{"formula": "calcium thioaluminate", "sg": "I422", "xc": "MS2", "hole mass (harmonic mean over directions) [m_e]": 1.166}
{"formula": "rutile SnO2", "sg": "P42/mnm", "xc": "PBEsol", "hole mass (harmonic mean over directions) [m_e]": 1.435}